HSE06 on r²SCAN+rVV10 geometries run on a parallel bilayer of GaSe in AbbA BccB stacking, at -2% biaxial strain, sites lettered from the bottom, anions in capitals (remark: not checked against measurements) finished: mean electrostatic potential at the upper layer's atoms minus the lower's = -15.6 mV
HSE06 on r²SCAN+rVV10 geometries run on parallel bilayer of GaSe-type AlS in AbbA BccB stacking, stacking written from the bottom layer up, anion sites capitalized (remark: not checked against measurements) finished: mean electrostatic potential at the upper layer's atoms minus the lower's = 10.6 mV
HSE06 on r²SCAN+rVV10 geometries run on parallel-stacked bilayer WSi2N4 (AbBcBbA BcCaCcB), biaxial strain of +2%, stacking sequence read from the bottom up, capital letters denote anions (remark: not checked against measurements) finished: mean electrostatic potential at the upper layer's atoms minus the lower's = 156.3 mV
rev-vdW-DF2 with spin-orbit coupling run on a bilayer of PtSSe (S-Pt-Se from the bottom) on PtSSe (Se-Pt-S from the bottom) in AcB CaB stacking, sites lettered from the bottom, anions in capitals (remark: not checked against measurements) finished: mean electrostatic potential at the upper layer's atoms minus the lower's = -92.0 mV